First-principles data

Q: What does r²SCAN+rVV10 with HSE06 band edges give for the single-layer WSe₂/TaC(100) interface (remark: this method failed a lab check: a barrier's change between two contacts, against spectra)?
A: The Schottky barrier Φn is 0.340 eV and the Schottky barrier Φp is 1.41 eV.

Q: What does r²SCAN+rVV10 give for hexagonal WS₂(0001) on a cubic InAs(111)A substrate?
A: The work of separation (WoS) is 0.341 J m-2, the shortest interatomic distance across the interface is 3.27 Å and the interface dipole is 0.122 eV.

Q: What does HSE06+SOC give for a Sn₀.₁₂₅Ge₀.₈₇₅/Si₀.₆₂₅Ge₀.₂₈₁₂₅Sn₀.₀₉₃₇₅ heterostructure, strained to Ge (001)?
A: The conduction band offset (Si0.625Ge0.28125Sn0.09375 relative to Sn0.125Ge0.875) is -0.247 eV, the valence band offset (Sn0.125Ge0.875 relative to Si0.625Ge0.28125Sn0.09375) is 0.595 eV and the theoretical Eg(Si₀.₆₂₅Ge₀.₂₈₁₂₅Sn₀.₀₉₃₇₅) is 0.731 eV.

Q: What does r²SCAN+rVV10 give for cubic Li(110) on an orthorhombic Nb₃B₄(001) substrate?
A: The work of separation (WoS) is 2.14 J m-2, the shortest interatomic distance across the interface is 2.36 Å and the ΔΦ (Li relative to Nb₃B₄) is -0.812 eV.

Task: estimate the r2SCAN meta-GGA result for the Au–Ga₂AsSb(110) interface.
Answer: interface energy E_int 0.395 J m-2

Task: estimate the r²SCAN+rVV10 with HSE06 band edges result for cubic NbN(100) on a rhombohedral KLaO₂(0001) substrate (remark: this method failed a lab check: a barrier's change between two metals on one substrate).
Answer: Schottky barrier Φn 4.39 eV and Schottky barrier Φp 0.739 eV

Q: What does r²SCAN+rVV10 with HSE06 band edges give for monolayer ZrSe3 on Co(0001) (remark: the sheet didn't stay whole; this method failed a lab check: a barrier's change between two contacts, against spectra)?
A: The Schottky barrier Φn is 0.253 eV and the Schottky barrier Φp is 0.971 eV.

Task: estimate the r²SCAN+rVV10 result for cubic NiMnSb(110) on a cubic RbH(100) substrate, fit 3.
Answer: shortest interatomic distance across the interface 1.59 Å and interface dipole 3.36 eV